zinc-blende CdTe [F-43m], interstitial H next to interstitial H, charge 0, D2d symmetry by HSE06 at r2SCAN's lattice → H-H bond distance at the defect in a 64-site cell with one k-point 0.750 angstrom